carbon in Fd-3m, lithium on a lattice site (Li_C), charge 0, spin 3/2, about C3v symmetry, nucleus: C with 4 C at 1.48 to 1.55 Å, 1.48 Å from the atom with the most spin, mean of 3 alike; DD-PBE0 on HSE06 geometries; A_iso(¹³C) -5.57 MHz; anisotropic ¹³C HFC A_aniso (A∥ = A_iso + 2A_aniso) 0.99 MHz; integrated spin magnetization in the atom's Voronoi volume 0.009 electrons
beta-silicon carbide, silver incorporated on the silicon sublattice (Ag_Si), 3C polytype, charge -2, spin 1/2, about C3v symmetry, nucleus: C with 4 Si at 1.87 to 1.90 Å, 6.4 Å from the atom with the most spin, mean of 3 alike; HSE06; A_iso(¹³C) 8.62 MHz; anisotropic ¹³C HFC A_aniso (A∥ = A_iso + 2A_aniso) 1.31 MHz; integrated spin magnetization in the atom's Voronoi volume 0.012 electrons; spin-up minus spin-down s occupation in the atom's PAW sphere 0.001 electrons; local p-channel spin population (PAW-sphere projection) 0.007 electrons